First-principles data

Formula	Case	Functional	Remark	Quadrupole coupling C_Q of ¹⁷O [MHz]
a-InGaZnO4 cooled at a rate of 3 × 10¹² K/s	O atom (bonded to 1 Ga and 2 Zn at 1.84 to 1.91 Å), pristine, quenched model 4	HSE06 on r²SCAN geometries	such values missed their lab check; a learned potential made the glass	5.98